NdTiO2N in P212121, F on O's site
functional: derived from HSE06+D3, and from a hydrogen-like model (on r2SCAN's band mass), and from the study of a defect (r2SCAN, against HSE06's band edges)
formation energy of the ionised donor at the conduction-band bottom: 1.58 eV

Mg2Sr2NaO2F5 in I4/mmm, #139
functional: r2SCAN+rVV10
density: 4.08 g/cm³
energy above competing phases: 162 meV/atom
cohesive energy: 5.05 eV/atom